Within DFT-r2SCAN, an O atom (bonded to 2 Ga and 1 Zn; 2.93 Å from the defect) at an O vacancy holding one H (charge +1; as H on metal; the missing O was bonded to 1 Ga and 3 Zn; nearest metals Ga at 1.7 Å, Zn at 2.0 Å, Zn at 2.3 Å, Zn at 2.6 Å and Ga at 3.8 Å) in low-density amorphous InGaZnO4 (4.75 g/cm³) (remark: not checked against measurements; a learned potential made the glass; without the cell's charged background, about 0.2 eV higher per unit of positive charge; with the core hole its sign may differ) is found to have an initial-state O 1s core-level binding energy shift relative to the O average in the defect-free film of -0.15 eV and an initial-state oxygen 1s core-electron binding energy minus that of the same atom without the defect of 0.35 eV.